Calculated properties

When Ba2AuCu2 (#166) is calculated with HSE, the theoretical E_gap is 0.00 eV.